According to r2SCAN + SOC, electrons in hexagonal-diamond Ge (P63/mmc) (remark: The undoped crystal's own electrons and holes change the coefficient by 10 μV/K or more up to 10¹⁸ per cm³ at 300 K, up to 10¹⁹ at 600 K and up to 10¹⁹ at 900 K, and the second set's often at heavier doping and lower temperature too. Those values hang on the gap, and on giving electrons and holes the same relaxation time. r2SCAN can close a real gap. HSE06 gives these bands a gap of 0.29 eV) has a Seebeck coefficient at 600 K and a carrier concentration of 1e+18 cm⁻³ of -121 uV/K, a Seebeck coefficient at 600 K and a carrier concentration of 1e+19 cm⁻³ of -171 uV/K, a Seebeck coefficient at 600 K and a carrier concentration of 1e+20 cm⁻³ of -160 uV/K and a Seebeck coefficient at 600 K and a carrier concentration of 1e+21 cm⁻³ of -77 uV/K.
According to r2SCAN + SOC, hole-type charge carriers in ordered W0.5Mo0.5Se2 (Cmm2) (remark: The undoped crystal's own electrons and holes change the coefficient by 10 μV/K or more up to 10¹⁸ per cm³ at 900 K, and the second set's often at heavier doping and lower temperature too. Those values hang on the gap, and on giving electrons and holes the same relaxation time. r2SCAN usually makes a gap too narrow. HSE06 gives these bands a gap of 1.43 eV) has a Seebeck coefficient at 600 K and a carrier concentration of 1e+18 cm⁻³ of 601 uV/K, a Seebeck coefficient at 600 K and a carrier concentration of 1e+19 cm⁻³ of 404 uV/K, a Seebeck coefficient at 600 K and a carrier concentration of 1e+20 cm⁻³ of 221 uV/K and a Seebeck coefficient at 600 K and a carrier concentration of 1e+21 cm⁻³ of 86 uV/K.